Calculated properties

Calculations on the reaction TiF₄* + SiCl₃* → TiF₃* + SiCl₃F* on TiSi₂(131) (C54) with a mixed Si/Ti termination (axis convention a < b < c) with rev-vdW-DF2 (remark: further bonds break past the saddle) yield a d(Ti–F) at the transition state for the bond being cleaved of 3.56 angstrom, a length of the forming F-Si bond in the transition state of 2.76 angstrom, a magnitude of the TS imaginary frequency with the slab atoms held fixed of 36 cm-1, a Bader charge on the adsorbate in the transition state (net) of -1.19 e and a ZPE correction to the forward barrier of 0.00 eV.
Calculations on an H atom (of a hydroxyl; nearest O at 0.995 and 1.75 Å; its O has In at 2.17 Å (which has 5 O), In at 2.25 Å (6 O), In at 2.28 Å (6 O)) at interstitial H (charge -1; as a hydroxyl; nearest metals In at 2.6 Å, In at 2.6 Å, In at 2.7 Å, Zn at 2.9 Å and In at 2.9 Å) in amorphous indium-zinc oxide (5:1 In:Zn) with LAK on r2SCAN geometries (remark: such values missed their lab check, which had only other elements; a learned potential made the glass; it may ionize in a larger cell; metals trap two of the electrons, and in HSE06 such forms are almost never as stable as charge +1; includes a lasting rearrangement of the glass) yield a ²H NMR quadrupolar coupling parameter C_Q of 0.206 MHz and a η (EFG) of 0.04.
With HISS, we obtain for Sn-site Ga (Ga_Sn) in rutile tin dioxide [P4₂/mnm, no. 136] (total magnetic moment 2 μB for q = +1 and 1 μB for q = 0, metastable configuration at q = 0) (remark: such values missed their lab check) a spectral width of the emission at T = 0 K (e⁻ capture, initial q = +1) of 0.55 eV.
With rev-vdW-DF2//r2SCAN+rVV10, we obtain for the reaction O-SiH2(NHtBu)* + NH2 → O-SiH(NHtBu)* + NH3 (hydrogen abstraction by a radical; following O-H* + SiH2(NHtBu)2 → O-SiH2(NHtBu)* + tBuNH2; the grafted Si is bonded to one O of the surface) on α-cristobalite SiO₂(101) at a hydroxyl coverage of 4.9 nm⁻² (one OH per silanol Si) (computational cell spanning 1.63 nm^2) (remark: not checked against measurements) an E_rxn (non-interacting reactants to non-interacting products) of -0.95 eV, a pre-desorption reaction energy E_rxn (vs. separated reactants) of -1.56 eV and a desorption energy E_des of the gaseous product of 0.62 eV.
With LAK with a full core hole on r2SCAN geometries, we obtain for an O atom (neighbours Ga at 1.82 Å (which has 4 O), Zn at 1.90 Å (3 O), Zn at 1.95 Å (4 O); 3.13 Å from the defect) at an O vacancy (charge 0; the missing O was bonded to 3 Zn; nearest metals Zn at 1.6 Å, Zn at 1.7 Å, Zn at 2.1 Å, Zn at 3.0 Å and Zn at 3.0 Å) in amorphous In-Ga-Zn oxide (In:Ga:Zn = 1:1:4) (1 eV broadening, energy scale calibrated to ZnO's measured peak) (remark: such values missed their lab check; a learned potential made the glass) an O K-edge XANES onset energy at σ = 0.25 Mb of 531.66 eV, an O K-edge absorption centroid position in the 528–548 eV window of 538.63 eV, an O K-edge NEXAFS peak position (1st of 3) of 536.6 eV, a position of the 2nd of 3 oxygen K-edge absorption peaks of 539.9 eV and an oxygen K-edge NEXAFS peak position (3rd peak out of 3) of 542.4 eV.
With GGA-PBEsol, we obtain for the band of the bend of OH bonded to two Hf (the 4th highest in wavenumber of 6 such; 2 modes per cell) on amorphous HfO₂ with 6.7 OH/nm² (slab model with a cell area of 1.2 nm²) (remark: not checked against measurements; one small patch, and a learned potential made the glass) an I_IR per cell (E ⊥ surface) of 53 km/mol.
Calculations on Zn-site Al complexed with Zn-site Na (Al_Zn–Na_Zn) in wurtzite zinc oxide (ground-state configuration in each charge state) with r²SCAN (remark: not checked against measurements) yield a defect relaxation volume for q = 0 of 1.2 Å3, a formation energy sensitivity to equibiaxial tensile strain in the (001) plane for the defect with charge 0, ∂E_form/∂ε of -34 meV/%, a strain sensitivity of the defect formation energy under [100] uniaxial tensile stress, signed minimum over orientations (q = 0) of -19 meV/% and a dE_f/dε for uniaxial stress ∥ [100] (ε > 0 in tension, q = 0, max. over orientations) of -2 meV/%.
Calculations on the reaction C2H5* + H* → C2H6(g) (recombinative desorption) at two bonded surface atoms (In-C2H5 and N-H) on otherwise clean InN(10-10) (1.61 nm² cell) with r2SCAN+rVV10 (remark: not checked against measurements) yield a reaction energy ΔE_r to the isolated products of 1.69 eV, an E_rxn, adsorbed final state, no desorption of 1.29 eV and an E_des of the gaseous product of 0.40 eV.
Calculations on Hf(CH₃)_ads → Hf_ads + CH₃_ads on Hf/N-terminated HfN(100) with harmonic transition-state theory on RPBE//rev-vdW-DF2 yield a log10 k_f(200 °C) in s⁻¹ of 1.1, a log10 k_f(300 °C) in s⁻¹ of 3.2, a log10 k_f(400 °C) in s⁻¹ of 4.6 and a log10(k_rev/s⁻¹) at 300 °C, per site at unit coverages of 6.4.
With r2SCAN ΔSCF on r2SCAN+rVV10 geometries, we obtain for a C atom (in C12H30MoN4; bonded to 3 H and C; one of 6 alike) of reacted Mo(NtBu)2(NMe2)2 (split into C10H24MoN3 (on W) and C2H6N (on W)) on bare W(110) slab (θ = 0.67 nm⁻²) (remark: its lab check passed, but had no case like this; other products may be lower) a C 1s binding energy (referenced to the Fermi level, calibrated to one measured line) of 284.32 eV.
Calculations on an O-vacancy defect near the HfO₂(100) (orthorhombic)/SiO₂ (amorphous) interface (depth 0.4 Å in o-HfO₂ (from interface 2), 2-fold Hf-coordinated site) with HSE06 (remark: one site in one model; a metastable level; this method missed its lab check) yield a trap level E_t(-1/-2) referenced to E_V of orthorhombic HfO₂ of 5.17 eV, a (-1/-2) charge transition level relative to the o-HfO₂ CBM, measured downward of 0.86 eV, a -1/-2 trap level above the valence band edge of amorphous SiO₂ of 5.59 eV and an E_C − E_t (-1/-2, a-SiO₂) of 1.88 eV.
Calculations on the reaction TiCp2(NH)* → TiCp2* + NH* on N/Ti-terminated TiN(100) with harmonic transition-state theory on RPBE//rev-vdW-DF2 yield a log10 k_f(200 °C) in s⁻¹ of -10.7, a log10 k_f(300 °C) in s⁻¹ of -6.5, a log10 k_f(400 °C) in s⁻¹ of -3.4 and a log10(k_rev/s⁻¹) at 300 °C, per site at unit coverages of 8.2.
Calculations on a C atom (bonded to 3 H and Pt; one of 2 alike) of intact adsorbed Pt(MeCp)Me3 on bare Rh(111) slab (θ = 1.01 nm⁻²) with r2SCAN+rVV10 (remark: partly dissociated, with a bond stretched by over 18%) yield a C-H bond distance of 1.09 angstrom, a C-Pt bond distance of 2.09 angstrom and a vertical position with respect to the top non-H surface atom prior to adsorption of 3.9 angstrom.
With LAK on r2SCAN geometries, we obtain for an O atom (bonded to 2 In and 1 Ga at 1.84 to 2.17 Å) in amorphous indium-gallium oxide (1:5 In:Ga) (quenched, defect-free, sample ID 5) (remark: such values missed their lab check; a learned potential made the glass) a ¹⁷O quadrupole coupling constant (C_Q) of -2.99 MHz.
Calculations on the gas-phase reaction Hf(CH3O)(MeCp)2(CH3) + cyclo[CH2SiH2CH2SiH2] → Hf(CH2SiH2CH2SiH2(cyclo[CHCHCHCHC(CH3)]))(CH3O)(MeCp)(CH3) (second reactant: a molecular model of a carbosilane ring of two Si; surface modeled: a low-k organosilicate) with ωB97X-D3(BJ) (remark: another of the model's groups binds in the highest saddle, which may lie too low) yield an entropy of the singlet transition state relative to the separated reactants at 298 K and 1 bar of -194.5 J/(mol K) and a ZPE correction to the singlet barrier height measured from the isolated reactants of 6.1 kJ/mol.
With rev-vdW-DF2, we obtain for HI adsorbed on Si-terminated Mo3Si(110) precovered with 6.7 I per nm² (1.35 nm² cell) (remark: this method missed its lab check on clean surfaces; an adsorbed state may be short-lived; it binds differently on the clean surface) an adsorption energy penalty vs. the clean surface (positive = weaker binding) of 0.26 eV.
With r2SCAN on r2SCAN+rVV10 geometries, we obtain for the reaction Si-O + HF → Si-F + H-O of one molecule with one Si-O bond in amorphous Y2Si2O7 (at one 1.58 Å bond picked for a low transition state, with the attacked Si bonded to 4 O, and the leaving O to 1 Si and 2 Y at angles of 99° and 158° to the bond) (remark: the same calculation in r2SCAN+rVV10 missed its lab check on reaction energies; a learned potential made the glass; other bonds change too; the search is unsure in glasses with a metal; the molecule splits at another bond first; the attacked bond doesn't fully break) a reaction energy ΔE referenced to the isolated molecule and the bare glass, negative if favorable of -0.33 eV.
Calculations on the gas-phase silylation W((CH3)3CN)2(N(CH3)2)2 + Si2H6 → W((CH3)3CN)2(N(CH3)2)(SiH3) + SiH3N(CH3)2 with transition-state theory with Eckart tunneling on ωB97M-V//ωB97X-D3(BJ) (remark: not checked against measurements) yield a log₁₀ of the second-order rate constant (cm³ molecule⁻¹ s⁻¹) in the infinite-pressure limit at 100 °C of -28.5, a log₁₀ of the second-order rate constant (cm³ molecule⁻¹ s⁻¹) in the infinite-pressure limit at 200 °C of -26.0, a log₁₀ of the second-order rate constant (cm³ molecule⁻¹ s⁻¹) in the infinite-pressure limit at 300 °C of -24.4 and a log₁₀ of the second-order rate constant (cm³ molecule⁻¹ s⁻¹) in the infinite-pressure limit at 400 °C of -23.2.
Calculations on gaseous InS (name: indium monosulfide) with binary-encounter-Bethe (BEB) theory on G0W0 levels//ωB97X-D3(BJ) (remark: this method missed its lab check) yield a maximum total electron-impact ionization cross section of 9.26 Å².
Calculations on bond scission in a free Fe(OAc)₃ molecule to form Fe(OAc)₂ and OAc with PBE0-D3(BJ)//ωB97X-D3(BJ) (remark: not checked against measurements) yield a BDE(0 K) of 2.76 eV.
With harmonic transition-state theory on rev-vdW-DF2, we obtain for the reaction Mo((CH3)3CN)2(N(CH3)2)2* + O* → Mo(CH3C(CH2)(CH3)N)((CH3)3CN)(N(CH3)2)2* + OH* on Mo(321) precovered with 7.8 O per nm² (periodic surface cell of 1.67 square nanometres) (remark: this method missed its lab check on clean surfaces' barriers; the layer rearranges into a higher form than its reference, and a lower one may exist; it may split as it lands; may be too fast, as any rise to the separated fragments isn't counted) a log10 k_fwd (s⁻¹ per site, unit coverages) at 200 °C of -1.6, a log10 k_fwd (s⁻¹ per site, unit coverages) at 300 °C of 0.8 and a log10 k_fwd (s⁻¹ per site, unit coverages) at 400 °C of 2.5.
Calculations on an O atom (bonded to 3 In and 1 Zn; 3.04 Å from the defect) at an O vacancy holding two H (charge 0; as two H on metals; the missing O was bonded to 3 In and 1 Ga; nearest metals Ga at 1.8 Å, In at 2.3 Å, In at 2.4 Å, In at 2.5 Å and In at 3.6 Å) in amorphous In-Ga-Zn oxide (In:Ga:Zn = 10:1:1) with r²SCAN (remark: not checked against measurements; a learned potential made the glass; includes a lasting rearrangement of the glass; with the core hole its sign may differ) yield a ΔE_B(O 1s, initial state) with respect to the pristine-film O average of 0.03 eV and an O 1s BE shift (initial state only, same atom, defective minus pristine) of -0.24 eV.
With rev-vdW-DF2//r2SCAN+rVV10, we obtain for the removal of one surface atom as SiI2(g) on H-terminated Si(110) surface, one H atop each top Si atom, after I substitution of 7.2 H nm⁻² (in-plane supercell area: 1.25 nm2) (remark: not checked against measurements; a rebuilt layer, which a real surface needn't reach; an upper bound) an E_removal (easiest site found, any ligands from the surface) of 3.61 eV.
With r2SCAN-D4/SMD//B3LYP-D4, we obtain for the solution-phase reaction H₂O₂ + GeF₃(NH₂) → NH₃ + GeF₃(OOH) (solvent: water) (non-ionized species at 1 mol·L⁻¹ in pure water, solvent not modeled explicitly) (remark: checked against only a few measurements) a change in Gibbs energy on reaction at 25 °C of 26.1 kJ/mol.
Calculations on the gas-phase formation of Ta(OH)₂Cl₃ and HCl from Ta(OH)Cl₄ and H₂O by protonolysis with transition-state theory with Eckart tunneling on r2SCAN-D4//ωB97X-D3(BJ) (remark: the same calculation in ωB97M-V missed its lab check on rates) yield a log₁₀ of the second-order rate constant (cm³ molecule⁻¹ s⁻¹) in the infinite-pressure limit at 100 °C of -13.1, a log₁₀ of the second-order rate constant (cm³ molecule⁻¹ s⁻¹) in the infinite-pressure limit at 200 °C of -13.2, a log₁₀ of the second-order rate constant (cm³ molecule⁻¹ s⁻¹) in the infinite-pressure limit at 300 °C of -13.2 and a log₁₀ of the second-order rate constant (cm³ molecule⁻¹ s⁻¹) in the infinite-pressure limit at 400 °C of -13.2.
With r2SCAN+rVV10, we obtain for antimony(III) telluride [R3̄m, no. 166] (tetradymite structure, tensile strain along [0001], remaining stress components zero) an initial modulus of elasticity of 25.3 GPa.
With rev-vdW-DF2, we obtain for the reaction Al(CH3)2Cl* → Al(CH3)2* + Cl* on Al/Co-terminated CoAl(110) precovered with 6.6 CO per nm² (0.91 nm² cell) (remark: this method missed its lab check on clean surfaces' barriers; any barrier to entering the layer is left out) an E_TS − E(gas-phase reactant) of -0.39 eV.
With RPBE, we obtain for an undercoordinated Si atom with one dangling bond and one bond each to Ge, O and Si in the vicinity of the interface of SiO₂ with strained Si₀.₅Ge₀.₅(001) lattice-matched to Si (0.7 Å into the Si0.5Ge0.5 from interface 2, total charge 0, reaction: Si-H + H′2 → Si-H′ + HH′) (remark: one path at one site in one model; the same calculation in HSE06 missed its lab check) a transition-state energy relative to the isolated neutral passivated site and gas-phase H₂ of 2.50 eV.
Calculations on the etch step (*Ge)SiCl3 → *GeCl + SiCl2(g) (SiCl2 leaving) on hydrogen-terminated germanium (111) with one Ge-H bond per top-layer atom (lateral cell size: 1.25 nm²) with HSE06-D3(BJ)//r2SCAN+rVV10 (remark: its k-points omit Γ, so the gap may be too wide) yield a calculated energy gap E_g of the thin slab with its surface states prior to the reaction of 1.82 eV, a slab valence band maximum (VBM) including surface states, relative to vacuum, before reaction of -5.17 eV, a slab LUMO energy vs. vacuum before the reaction step of -3.34 eV, a calculated post-step slab gap (thin slab, incl. surface states, free of gaseous products) of 1.82 eV, a slab HOMO energy vs. vacuum after reaction, with any gas-phase product removed of -5.18 eV and an E_LUMO of the reacted slab (E_vac = 0, any gas product removed) of -3.36 eV.
With r2SCAN+rVV10, we obtain for HF-modified GaN(0001) (3.8 HF adsorbed per nm², top Ga initially 75% OH-capped and 25% H₂O-capped) (in-plane supercell area: 1.05 nm2) (remark: a rebuilt layer, which a real surface needn't reach; the polar slab has an unscreened field; the starting surface has a lower form) a back bonds broken per computational cell of 8.
With B2GP-PLYP-D3(BJ)//ωB97X-D3(BJ), we obtain for the gas-phase dissociative ionization e⁻ + Hf(CF3)(NMe2)3 → Hf(NMe2)3 + CF3⁺ + 2 e⁻ (remark: not checked against measurements) an E_th (thermochemical, 0 K) of 12.85 eV.
Calculations on the reaction WF6* → WF5* + F* on Si-terminated tetragonal WSi2(112) precovered with 18.5 W per nm² (1.24 nm² cell) with rev-vdW-DF2 (remark: this method missed its lab check on clean surfaces' barriers; the layer is metastable; only an estimate, as no saddle converged) yield an E_TS − E(gas-phase reactant) of -4.57 eV.